{"compound": "Mo5TiSi2", "space_group": "P-4m2, tetragonal", "method": "r²SCAN", "mean net atomic charge of Ti from Bader analysis [e]": 1.25, "mean net atomic charge of Mo from Bader analysis [e]": 0.06, "mean net atomic charge of Si from Bader analysis [e]": -0.78}
{"compound": "NpSbTe", "space_group": "P4/nmm, tetragonal", "method": "r2SCAN+rVV10", "mean net atomic charge of Np from Bader analysis [e]": 1.55, "mean net atomic charge of Sb from Bader analysis [e]": -0.49, "mean net atomic charge of Te from Bader analysis [e]": -1.06}
{"compound": "Ta2Sr3O2N4", "space_group": "I4/mmm, tetragonal", "method": "r²SCAN", "mean net atomic charge of Sr from Bader analysis [e]": 1.53, "mean net atomic charge of Ta from Bader analysis [e]": 2.53, "mean net atomic charge of O from Bader analysis [e]": -1.36, "mean net atomic charge of N from Bader analysis [e]": -1.73}
{"compound": "SrNiSb", "space_group": "P63/mmc", "method": "r2SCAN+rVV10", "mean net atomic charge of Sr from Bader analysis [e]": 1.40, "mean net atomic charge of Ni from Bader analysis [e]": -0.49, "mean net atomic charge of Sb from Bader analysis [e]": -0.91}
{"compound": "MoMnN2", "space_group": "Pbcm, orthorhombic", "method": "r²SCAN", "mean net atomic charge of Mn from Bader analysis [e]": 1.33, "mean net atomic charge of Mo from Bader analysis [e]": 1.65, "mean net atomic charge of N from Bader analysis [e]": -1.49}
{"compound": "Mo2VTa", "space_group": "P4/mmm, tetragonal", "method": "r²SCAN", "mean net atomic charge of Ta from Bader analysis [e]": 0.51, "mean net atomic charge of V from Bader analysis [e]": 0.67, "mean net atomic charge of Mo from Bader analysis [e]": -0.59}
{"compound": "Sc8As3Te4S", "space_group": "R-3m, rhombohedral", "method": "r²SCAN", "mean net atomic charge of Sc from Bader analysis [e]": 1.60, "mean net atomic charge of As from Bader analysis [e]": -1.92, "mean net atomic charge of Te from Bader analysis [e]": -1.33, "mean net atomic charge of S from Bader analysis [e]": -1.70}
{"compound": "Mn2FeGe", "space_group": "P4/mmm", "method": "r²SCAN", "mean net atomic charge of Mn from Bader analysis [e]": 0.37, "mean net atomic charge of Fe from Bader analysis [e]": -0.05, "mean net atomic charge of Ge from Bader analysis [e]": -0.69}
{"compound": "C8H8I2NO2Rh", "space_group": "P-1", "method": "r2SCAN+rVV10", "mean net atomic charge of N from Bader analysis [e]": -1.36, "mean net atomic charge of H from Bader analysis [e]": 0.11, "mean net atomic charge of Rh from Bader analysis [e]": 0.42, "mean net atomic charge of C from Bader analysis [e]": 0.42, "mean net atomic charge of O from Bader analysis [e]": -1.20, "mean net atomic charge of I from Bader analysis [e]": -0.45}
{"compound": "LiSrGdS3", "space_group": "C2/m", "method": "r²SCAN", "mean net atomic charge of Li from Bader analysis [e]": 0.90, "mean net atomic charge of Sr from Bader analysis [e]": 1.55, "mean net atomic charge of Gd from Bader analysis [e]": 1.92, "mean net atomic charge of S from Bader analysis [e]": -1.46}
{"compound": "BaBi2CuS4", "space_group": "Cmcm", "method": "r2SCAN+rVV10", "mean net atomic charge of Ba from Bader analysis [e]": 1.49, "mean net atomic charge of Bi from Bader analysis [e]": 1.16, "mean net atomic charge of Cu from Bader analysis [e]": 0.46, "mean net atomic charge of S from Bader analysis [e]": -1.07}
{"compound": "Sn2In3PtSc3", "space_group": "P-62m, hexagonal", "method": "r²SCAN", "mean net atomic charge of Sc from Bader analysis [e]": 1.48, "mean net atomic charge of Pt from Bader analysis [e]": -1.77, "mean net atomic charge of In from Bader analysis [e]": 0.05, "mean net atomic charge of Sn from Bader analysis [e]": -1.41}
{"compound": "InCu4", "space_group": "Imma, orthorhombic", "method": "r²SCAN", "mean net atomic charge of Cu from Bader analysis [e]": -0.10, "mean net atomic charge of In from Bader analysis [e]": 0.39}
{"compound": "Y3GeN", "space_group": "Cmcm, orthorhombic", "method": "r²SCAN", "mean net atomic charge of Y from Bader analysis [e]": 1.42, "mean net atomic charge of Ge from Bader analysis [e]": -2.20, "mean net atomic charge of N from Bader analysis [e]": -2.06}
{"compound": "KMnNpO6", "space_group": "P312", "method": "r2SCAN+U", "mean net atomic charge of K from Bader analysis [e]": 0.90, "mean net atomic charge of Mn from Bader analysis [e]": 1.98, "mean net atomic charge of Np from Bader analysis [e]": 2.92, "mean net atomic charge of O from Bader analysis [e]": -0.97}
{"compound": "LaY2Pd9", "space_group": "R-3m", "method": "r²SCAN", "mean net atomic charge of La from Bader analysis [e]": 1.64, "mean net atomic charge of Y from Bader analysis [e]": 1.74, "mean net atomic charge of Pd from Bader analysis [e]": -0.57}
{"compound": "Zn7Pd2Hf3", "space_group": "R-3m, rhombohedral", "method": "r²SCAN", "mean net atomic charge of Hf from Bader analysis [e]": 1.29, "mean net atomic charge of Pd from Bader analysis [e]": -0.90, "mean net atomic charge of Zn from Bader analysis [e]": -0.30}
{"compound": "Sc8Fe2In", "space_group": "Imm2", "method": "r²SCAN", "mean net atomic charge of Sc from Bader analysis [e]": 1.16, "mean net atomic charge of Fe from Bader analysis [e]": -3.31, "mean net atomic charge of In from Bader analysis [e]": -2.66}
{"compound": "MnLa2C4", "space_group": "Ibam, orthorhombic", "method": "r²SCAN", "mean net atomic charge of La from Bader analysis [e]": 1.67, "mean net atomic charge of Mn from Bader analysis [e]": 0.90, "mean net atomic charge of C from Bader analysis [e]": -1.06}
{"compound": "Nb6NiGa2", "space_group": "P-62m", "method": "r²SCAN", "mean net atomic charge of Nb from Bader analysis [e]": 0.63, "mean net atomic charge of Ni from Bader analysis [e]": -1.51, "mean net atomic charge of Ga from Bader analysis [e]": -1.13}
{"compound": "PbUHfS6", "space_group": "P-31c", "method": "r2SCAN+rVV10", "mean net atomic charge of Pb from Bader analysis [e]": 1.20, "mean net atomic charge of U from Bader analysis [e]": 2.19, "mean net atomic charge of Hf from Bader analysis [e]": 2.23, "mean net atomic charge of S from Bader analysis [e]": -0.94}
{"compound": "MoV2Nb", "space_group": "Pmma, orthorhombic", "method": "r²SCAN", "mean net atomic charge of Nb from Bader analysis [e]": 0.28, "mean net atomic charge of V from Bader analysis [e]": 0.18, "mean net atomic charge of Mo from Bader analysis [e]": -0.63}
{"compound": "CuRuYLa", "space_group": "F-43m, cubic", "method": "r²SCAN", "mean net atomic charge of La from Bader analysis [e]": 1.18, "mean net atomic charge of Y from Bader analysis [e]": 1.52, "mean net atomic charge of Ru from Bader analysis [e]": -1.77, "mean net atomic charge of Cu from Bader analysis [e]": -0.92}
{"compound": "Pd2CaAsP", "space_group": "I4mm, tetragonal", "method": "r²SCAN", "mean net atomic charge of Ca from Bader analysis [e]": 1.44, "mean net atomic charge of Pd from Bader analysis [e]": -0.28, "mean net atomic charge of As from Bader analysis [e]": -0.43, "mean net atomic charge of P from Bader analysis [e]": -0.44}